r²SCAN predicts that YHfCu10 [Pmmm] has a volume of 14.0 Å³ per atom.

r²SCAN gives Ba1 Ca2 In1 Rh1 [No. 123] a volume of 32.1 Å³ per atom.